Computed values

crystal, symmetry, case, theory, remark, result
K3TaSe3S, Cm, -, PBEsol, -, compression modulus 19 GPa
ordered Cs0.5Rb0.5MgSb, "P4mm, no. 99", -, PET-MAD-S 1.6 (machine-learned potential), -, compression modulus 20 GPa
ordered CdBr0.25Cl1.75, "Pm, no. 6", -, rVV10, doubtful, mh* (harmonic average over directions) 1.310 m_0
MnPt7, "Fm-3m, no. 225", -, HSE06, not the ground state, V/N 15 Å3/atom
Ca2TeO, "P4/mmm, no. 123", -, LAK, doubtful: it includes the strain energy of another functional's geometry, mixing enthalpy with respect to Fm-3m CaO and Fm-3m CaTe 744.8 meV per atom
Al3AsSb2, "P63mc, no. 186", -, PET-OMat-S (machine-learned potential), -, Hill shear modulus 30.51 GPa; VRH Young's modulus 76.75 GPa; elastic modulus C11 95.78 GPa; elastic modulus C12 36.48 GPa; elastic modulus C13 23.81 GPa; elastic modulus C33 115.7 GPa
Pt5Mg, "P4/mmm, no. 123", -, EAM (force field), -, Hill shear modulus 42.41 GPa; VRH Young's modulus 117.2 GPa; elastic modulus C11 274.4 GPa; elastic modulus C12 115.1 GPa; elastic modulus C13 131.7 GPa; elastic modulus C33 198.0 GPa
H3F2, "P1, no. 1", pressurized to 3 GPa, HSE06+D3(BJ), -, calculated band gap 10.7 eV
MnCu4In, "F-43m, no. 216", [110] axis strained uniaxially by +1%, r²SCAN, without LO-TO splitting, highest-frequency Γ mode without LO–TO splitting 328 cm⁻¹
Pb3Sn2SeTe4, "I4mm, no. 107", -, optB86b-vdW, -, V/N 32 Å3/atom
Ag2NiSnS4, "Fmm2, no. 42", -, PBEsol+DMFT, -, calculated band gap 0.0 eV
CaMgAu2In2, "P-3m1, no. 164", using the SrMgAu2In2 cell parameters, r²SCAN+SOC, -, density of electronic states g(E) within roughly 0.2 eV on either side of the Fermi level 0.355 states/eV per atom
MnAlSn, "I4mm, no. 107", -, HISS, without LO-TO splitting, highest-frequency Γ mode without LO–TO splitting 402 cm⁻¹
NbCu2Pt, "P4/mmm, no. 123", -, r²SCAN, -, formation energy 0.0 eV/atom
TlPF4, "C2, no. 5", -, SevenNet-l3i5 (machine-learned potential), -, compression modulus 8 GPa
Ag3Ga, "P-6m2, no. 187", -, PET-OMAD-S (machine-learned potential), -, elastic modulus C44 24.43 GPa; Poisson's ratio (Voigt–Reuss–Hill average) 0.399; vL (polycrystal) 3.653 km/s; transverse sound velocity vt of the polycrystalline aggregate 1.496 km/s; Debye temperature (elastic) 197.9 K